Simulation summary

Crystal  Case  Theory  Result
isolated Cl⁰–Ti⁰ atom pair  lowest state found, positive when the dipole vector (− to +) points toward Ti  scalar-relativistic r²SCAN  dipole moment at a separation of 1.1 Å -0.11 D; dipole moment at a separation of 1.2 Å 0.16 D; dipole moment at a separation of 1.3 Å 0.81 D; dipole moment at a separation of 1.4 Å 0.95 D; dipole moment at a separation of 1.5 Å 0.90 D; dipole moment at a separation of 1.6 Å 0.84 D
gaseous Ir(NMe2)  name: (dimethylamido)iridium  ωB97M-V without VV10//ωB97X-D3(BJ)  molecular dipole moment 0.81 D
gaseous Rh(SiH2Cl)Cl2(PF3)  -  ωB97X-D3(BJ)  molecular dipole moment 2.38 D
gaseous Ti(C7H7)(C5H5) (C7H7 has SMILES C1=CC=C[CH-]C=C1)  from the crystal with space group Pnma, 4 formula units per primitive cell, hypothetical packing copied from the Zr analogue  rev-vdW-DF2  molecular dipole moment 1.53 D; average titanium–carbon bond length 2.260 angstrom
isolated Rb⁰–Nb⁰ atom pair  lowest state found, positive when the dipole vector (− to +) points toward Nb  scalar-relativistic r²SCAN  dipole moment at a separation of 0.3 Å 0.93 D; dipole moment at a separation of 0.35 Å -1.72 D; dipole moment at a separation of 0.4 Å -1.70 D; dipole moment at a separation of 0.45 Å 1.18 D; dipole moment at a separation of 0.5 Å -0.65 D; dipole moment at a separation of 0.6 Å -1.49 D
isolated Ne⁰–Hg⁰ atom pair  lowest state found, positive when the dipole vector (− to +) points toward Hg  scalar-relativistic r²SCAN  dipole moment at a separation of 1.2 Å -5.73 D; dipole moment at a separation of 1.3 Å -5.66 D; dipole moment at a separation of 1.4 Å -5.03 D; dipole moment at a separation of 1.5 Å -4.33 D; dipole moment at a separation of 1.6 Å -3.71 D; dipole moment at a separation of 1.8 Å -2.67 D
gaseous Cr(acnac)3  acnac: 4-methylamino-3-penten-2-onato  PBE0-D3(BJ)  dipole moment μ 2.22 D; HOMO energy level -5.17 eV; theoretical H-L gap 4.17 eV; ZPVE 1215.1 kJ mol⁻¹; standard absolute molar entropy, 298 K 780 J/(mol K); harmonic wavenumber of the most intense infrared absorption 1574 cm^-1
gaseous W(CO)4  -  PBE0-D3(BJ)  dipole moment μ 4.75 D; HOMO energy level -6.69 eV; theoretical H-L gap 3.47 eV; ZPVE 88.3 kJ mol⁻¹; standard absolute molar entropy, 298 K 403 J/(mol K); harmonic wavenumber of the most intense infrared absorption 2053 cm^-1
gaseous SnF3Br  name: bromotrifluorotin  ωB97M-V without VV10//ωB97X-D3(BJ)  molecular dipole moment 2.20 D
gaseous Si(iPr)F3  -  PBE0-D3(BJ)  dipole moment μ 2.62 D; HOMO energy level -9.04 eV; theoretical H-L gap 8.74 eV; ZPVE 271.7 kJ mol⁻¹; standard absolute molar entropy, 298 K 379 J/(mol K); harmonic wavenumber of the most intense infrared absorption 962 cm^-1
gaseous HfPh(OMe)3  -  PBE0-D3(BJ)  dipole moment μ 2.07 D; HOMO energy level -6.86 eV; theoretical H-L gap 6.37 eV; ZPVE 561.8 kJ mol⁻¹; standard absolute molar entropy, 298 K 595 J/(mol K); harmonic wavenumber of the most intense infrared absorption 1225 cm^-1
gaseous Pt(CH3)3Cp  -  PBE0-D3(BJ)  permanent dipole moment 1.58 D; HOMO energy level -6.34 eV; theoretical H-L gap 6.05 eV; zero-point vibrational energy 511.5 kJ mol⁻¹; S⦵ at 298 K 459 J/(mol K)
gaseous SnCl2(NH2)2  -  PBE0-D3(BJ)  dipole moment μ 1.75 D; HOMO energy level -8.18 eV; theoretical H-L gap 6.44 eV; ZPVE 140.3 kJ mol⁻¹; standard absolute molar entropy, 298 K 394 J/(mol K); harmonic wavenumber of the most intense infrared absorption 559 cm^-1
gaseous Os(PF3)4  -  PBE0-D3(BJ)  dipole moment μ 1.18 D; HOMO energy level -7.13 eV; theoretical H-L gap 3.61 eV; ZPVE 114.7 kJ mol⁻¹; standard absolute molar entropy, 298 K 615 J/(mol K); harmonic wavenumber of the most intense infrared absorption 913 cm^-1
gaseous MgCl(NCO)  name: chloro(isocyanato)magnesium  ωB97M-V without VV10//ωB97X-D3(BJ)  molecular dipole moment 1.38 D
gaseous SrCl2  -  PBE0-D3(BJ)  dipole moment μ 4.29 D; HOMO energy level -7.93 eV; theoretical H-L gap 5.83 eV; ZPVE 3.7 kJ mol⁻¹; standard absolute molar entropy, 298 K 307 J/(mol K); harmonic wavenumber of the most intense infrared absorption 317 cm^-1
gaseous Rh(iPr-amd)(CO)2  iPr-amd: N,N'-diisopropylacetamidinato  PBE0-D3(BJ)  dipole moment μ 3.99 D; HOMO energy level -5.89 eV; theoretical H-L gap 4.61 eV; ZPVE 687.0 kJ mol⁻¹; standard absolute molar entropy, 298 K 581 J/(mol K); harmonic wavenumber of the most intense infrared absorption 2090 cm^-1
gaseous GeMe3I  -  PBE0-D3(BJ)  dipole moment μ 3.04 D; HOMO energy level -7.14 eV; theoretical H-L gap 6.70 eV; ZPVE 291.1 kJ mol⁻¹; standard absolute molar entropy, 298 K 400 J/(mol K); harmonic wavenumber of the most intense infrared absorption 848 cm^-1
gaseous GeH2(tBu)  name: (tert-butyl)dihydridogermanium  ωB97M-V without VV10//ωB97X-D3(BJ)  molecular dipole moment 0.99 D
an isolated pair of neutral Ar and Bi atoms  lowest electronic state found, positive if the Bi end is positive  scalar-relativistic r²SCAN  dipole moment at a separation of 2.2 Å -2.73 D; dipole moment at a separation of 2.4 Å -2.19 D; dipole moment at a separation of 2.6 Å -1.86 D; dipole moment at a separation of 2.8 Å -1.35 D; dipole moment at a separation of 3 Å -0.96 D; dipole moment at a separation of 3.25 Å -0.61 D
isolated H⁰–Pb⁰ atom pair  lowest state found, positive when the dipole vector (− to +) points toward Pb  scalar-relativistic r²SCAN  dipole moment at a separation of 1.3 Å -0.83 D; dipole moment at a separation of 1.4 Å -0.51 D; dipole moment at a separation of 1.5 Å -0.17 D
gaseous SeS  name: selenium monosulfide  ωB97M-V without VV10//ωB97X-D3(BJ)  molecular dipole moment 0.71 D
gaseous MoOCl2  -  ωB97X-D3(BJ)  molecular dipole moment 0.26 D
an isolated pair of neutral Sn and Os atoms  lowest electronic state found, positive if the Os end is positive  scalar-relativistic r²SCAN  dipole moment at a separation of 1.5 Å -0.76 D; dipole moment at a separation of 1.6 Å -0.87 D; dipole moment at a separation of 1.8 Å 0.61 D; dipole moment at a separation of 2 Å 0.54 D; dipole moment at a separation of 2.2 Å 0.34 D
gaseous BCl2SiClF2  -  ωB97X-D3(BJ)  molecular dipole moment 1.27 D
gaseous SiH2ClOOH  -  ωB97X-D3(BJ)  molecular dipole moment 0.36 D
isolated Ga⁰–Y⁰ atom pair  lowest state found, positive when the dipole vector (− to +) points toward Y  scalar-relativistic r²SCAN  dipole moment at a separation of 2.2 Å 3.31 D; dipole moment at a separation of 2.4 Å 1.96 D
isolated V⁰–Cd⁰ atom pair  lowest state found, positive when the dipole vector (− to +) points toward Cd  scalar-relativistic r²SCAN  dipole moment at a separation of 0.25 Å -0.19 D; dipole moment at a separation of 0.3 Å 1.37 D; dipole moment at a separation of 0.35 Å 1.52 D; dipole moment at a separation of 0.4 Å 1.57 D; dipole moment at a separation of 0.45 Å 1.68 D; dipole moment at a separation of 0.5 Å 1.36 D
isolated Si⁰–Te⁰ atom pair  lowest state found, positive when the dipole vector (− to +) points toward Te  scalar-relativistic r²SCAN  dipole moment at a separation of 0.6 Å 0.97 D; dipole moment at a separation of 0.7 Å 4.42 D; dipole moment at a separation of 0.8 Å 4.70 D; dipole moment at a separation of 0.9 Å 4.01 D; dipole moment at a separation of 1 Å 3.31 D; dipole moment at a separation of 1.1 Å 2.74 D
an isolated pair of neutral N and Mn atoms  lowest electronic state found, positive if the Mn end is positive  scalar-relativistic r²SCAN  dipole moment at a separation of 0.4 Å -2.50 D; dipole moment at a separation of 0.45 Å -3.06 D; dipole moment at a separation of 0.5 Å -1.60 D; dipole moment at a separation of 0.6 Å -3.18 D; dipole moment at a separation of 0.7 Å -3.04 D; dipole moment at a separation of 0.8 Å -2.83 D
gaseous RuH(CH3O)(CO)4  -  ωB97X-D3(BJ)  molecular dipole moment 2.24 D
isolated Ru⁰–Pd⁰ atom pair  lowest state found, positive when the dipole vector (− to +) points toward Pd  scalar-relativistic r²SCAN  dipole moment at a separation of 0.8 Å -2.02 D; dipole moment at a separation of 0.9 Å -2.21 D; dipole moment at a separation of 1 Å -2.33 D; dipole moment at a separation of 1.1 Å -0.84 D; dipole moment at a separation of 1.2 Å -1.03 D; dipole moment at a separation of 1.3 Å -0.92 D